## BiMgRbCl6 (P312), neutral Li at an interstitial site, supercell of 27 atoms
DFT (LDA) results
total spin moment m_s of the cell: 1 Bohr magnetons
maximum site-projected spin moment: 0.745 Bohr magnetons

## Ga5N2PAs2 (Cm), neutral As vacancy (site 2 of 2), 30-atom cell
DFT-PBEsol results
remark: doubtful: the moment doesn't fit the electron count, so bands are partly filled on this k-mesh
total spin moment m_s of the cell: 0.756 Bohr magnetons
maximum site-projected spin moment: 0.116 Bohr magnetons

## NiSnO3 (R3c), Cu substituting for Ni, 1 in 8
PBEsol+U results
total spin moment m_s of the cell: 1 Bohr magnetons
maximum site-projected spin moment: 1.727 Bohr magnetons

## TaRuFeAl (F-43m), neutral Fe vacancy, 32-atom cell
r2SCAN+rVV10 results
remark: doubtful: the moment doesn't fit the electron count, so bands are partly filled on this k-mesh
total spin moment m_s of the cell: 1.629 Bohr magnetons
maximum site-projected spin moment: 0.907 Bohr magnetons

## PtZrHfS6 (P3m1), As incorporated on the S sublattice (site 5 of 6), 1/24 substitution
r2SCAN+rVV10 results
total spin moment m_s of the cell: 1 Bohr magnetons
maximum site-projected spin moment: 0.211 Bohr magnetons

## bismuth oxyselenide (Bi2O2Se) (I4/mmm), Gd incorporated on the Bi sublattice, 1/10 substitution
PBEsol+SOC results
total spin moment m_s of the cell: 6.953 Bohr magnetons
maximum site-projected spin moment: 6.733 Bohr magnetons
highest atom-resolved orbital moment m_L in absolute value: 0.025 Bohr magnetons

## ordered Mg0.625Zn0.375O (P2/m), Ag incorporated on the Mg sublattice (site 3 of 3), 1/10 substitution
r2SCAN-L results
total spin moment m_s of the cell: 1 Bohr magnetons
maximum site-projected spin moment: 0.385 Bohr magnetons

## La3FeGa3Ge2 (P31m), neutral H interstitial, 27-atom cell
DFT-r2SCAN results
remark: doubtful
total spin moment m_s of the cell: 5.292 Bohr magnetons

## β-tellurium trioxide, vanadium incorporated on the Te sublattice, 1/8 substitution
RS-DDH results
total spin moment m_s of the cell: 1 Bohr magnetons
maximum site-projected spin moment: 0.157 Bohr magnetons

## MoCs2Cl4Br2 (I4/mmm), K incorporated on the Cs sublattice, 1/8 substitution
r2SCAN+D3(BJ)-ATM results
total spin moment m_s of the cell: 8 Bohr magnetons
maximum site-projected spin moment: 1.495 Bohr magnetons

## ordered Ge0.2Si0.8O2 (Cm), N incorporated on the O sublattice (site 3 of 7), 1/20 substitution
DFT-r2SCAN results
total spin moment m_s of the cell: 1 Bohr magnetons
maximum site-projected spin moment: 0.615 Bohr magnetons

## Au2CoSc3 (P4/mmm), Zn incorporated on the Au sublattice, 25% Zn-doped
WC results
remark: doubtful
total spin moment m_s of the cell: 0.865 Bohr magnetons

## InIrMg2O6 (R3), Fe incorporated on the Ir sublattice, 1/4 substitution
optB88-vdW results
remark: not the ground state
total spin moment m_s of the cell: 9 Bohr magnetons
maximum site-projected spin moment: 2.273 Bohr magnetons

## Cs2NaNbOF5 (I4mm), V substituting for Nb, 1 in 4
HSE12s results
remark: doubtful: the run may have ended in a false, metastable or unconverged electronic or spin state
total spin moment m_s of the cell: 2 Bohr magnetons

## La6IrO12 (R-3), neutral La interstitial, 38-atom cell
DFT (LDA) results
total spin moment m_s of the cell: 3 Bohr magnetons
maximum site-projected spin moment: 0.947 Bohr magnetons

## beta-selenium dioxide (Pmc2_1), vanadium incorporated on the Se sublattice (site 2 of 2), 1/8 substitution
r2SCAN+rVV10 results
total spin moment m_s of the cell: 1 Bohr magnetons

## Sn3HfS8 (Pm), Nb incorporated on the Sn sublattice (site 2 of 3), 1/6 substitution
r2SCAN+D3(BJ) results
remark: doubtful
total spin moment m_s of the cell: 0.333 Bohr magnetons
maximum site-projected spin moment: 0.195 Bohr magnetons

## Ca3V2O8 (C2/m), Fe substituting for Ca (site 1 of 2), 1 in 12
DFT-HSE06 results
total spin moment m_s of the cell: 4 Bohr magnetons
maximum site-projected spin moment: 3.633 Bohr magnetons

## scheelite-type yttrium orthovanadate, Gd incorporated on the Y sublattice, 1/4 substitution
DFT-PBEsol results
total spin moment m_s of the cell: 7 Bohr magnetons
maximum site-projected spin moment: 6.821 Bohr magnetons

## HgCdMgS3 (P3m1), Ga incorporated on the Hg sublattice (site 2 of 2), 1/6 substitution
DFT-PBEsol results
remark: doubtful: the moment doesn't fit the electron count, so bands are partly filled on this k-mesh
total spin moment m_s of the cell: 0.555 Bohr magnetons
maximum site-projected spin moment: 0.049 Bohr magnetons

## scandium(III) sulfide (Sc2S3) (Fddd), Mo incorporated on the Sc sublattice (site 1 of 2), 1/16 substitution
N12 results
total spin moment m_s of the cell: 3.003 Bohr magnetons
maximum site-projected spin moment: 1.996 Bohr magnetons

## Mg2Cd3STe4 (Cm), Cu substituting for Cd (site 1 of 3), 1 in 9
DFT-r2SCAN results
remark: doubtful
total spin moment m_s of the cell: 0.500 Bohr magnetons
maximum site-projected spin moment: 0.143 Bohr magnetons

## Zn3Ta2O8 (C2/c), As substituting for Zn (site 1 of 2), 1 in 6
DFT-PBEsol results
total spin moment m_s of the cell: 0.998 Bohr magnetons
maximum site-projected spin moment: 0.333 Bohr magnetons

## B1 yttrium nitride, Pb incorporated on the Y sublattice, 1/16 substitution
DFT-r2SCAN results
remark: doubtful
total spin moment m_s of the cell: 0.926 Bohr magnetons
maximum site-projected spin moment: 0.171 Bohr magnetons